Calculated properties

compound	space group	case	theory	remark	net spin magnetic moment per cell [μ_B]	highest spin moment of any atom [μ_B]
RbK2Mn2F7	I4/mmm	Fe on the Mn site, 1 in 4	r2SCAN	not the ground state	19	4.402